DFT results

rocksaline MgWN<sub>2</sub> by r2SCAN+rVV10 -> density 10.19 g/cm³, energy above competing phases -225 meV/atom, cohesive energy 6.09 eV/atom
RbCu3S2 (C2/m) by r2SCAN+rVV10 -> formation energy -0.57 eV per atom
NaN3 (I4/mcm) by r²SCAN -> density 2.17 g/cm³, energy above competing phases 21 meV/atom, cohesive energy 3.97 eV/atom [experiment: NaN3 (hexagonal, R-3m): density = 1.846 g/cm³ (293 K)]
Ba<sub>3</sub>Nb<sub>10</sub>O<sub>20</sub> (P2/m) by r2SCAN, for the best-conducting or the mean polarisation (remark: above a zero of ε1 at 1.02 eV that is too damped to count) -> energy of the lowest plasmon for the best-conducting or the mean polarisation 13.18 eV
K<sub>2</sub>PbS<sub>2</sub> (P-3m1) by r2SCAN+rVV10 -> density 3.97 g/cm³, cohesive energy 3.16 eV/atom
RbNaSiO<sub>3</sub> (Cc) by r²SCAN -> bulk modulus 57 GPa
CsTlThCl<sub>6</sub> (F-43m) by r2SCAN+rVV10 -> volume 31.6 Å³ per atom
NaPdH<sub>2</sub> (P4/mmm) by GGA-PBEsol -> phonon-limited resistivity at 300 K along the best direction 3.25 μΩ cm, ratio of the highest to the lowest resistivity by direction 3.74, resistivity at 300 K of a square wire 8 nm wide 8.3 μΩ cm
Ca<sub>2</sub>WO<sub>5</sub> (P2<sub>1</sub>/c) by r²SCAN -> net magnetic moment 0.00 μB per atom
NaSbSe2 (R-3m) by r2SCAN+rVV10 -> net magnetic moment 0.00 μB per atom
TaRh (P4/mmm) by GGA-PBEsol -> net magnetic moment 0.00 μB per atom
K<sub>3</sub>TlF<sub>4</sub> (Pm-3m) by LDA, of the electrons alone -> refractive index 1.665, birefringence 0.000